DFT results

Task: estimate the RPBE//r2SCAN+rVV10 result for the removal of one surface atom as GeH4(g) on monolayer H-terminated Ge(111) (one H per top Ge atom) after uptake of a further 3.2 H atoms per nm² (in-plane supercell area: 1.25 nm2) (remark: not checked against measurements; a rebuilt layer, which a real surface needn't reach; an upper bound).
Answer: ΔE_rem (minimum over sites found, any ligands supplied by the surface) 0.65 eV